Calculated properties

Q: What does HSE give for BaF₆Re (R3̄m)?
A: The average volume per atom is 15.2 Å³/atom.

Task: estimate the LDA result for F₆NbSr (Fm3̄m).
Answer: average volume per atom 20.1 Å³/atom

Q: What does r²SCAN give for Al₃Co₄Ti (P4/mmm)?
A: The average volume per atom is 11.7 Å³/atom.

Task: estimate the GFN1-xTB (tight binding) result for GeSi7 (R-3m).
Answer: average volume per atom 22.2 Å³/atom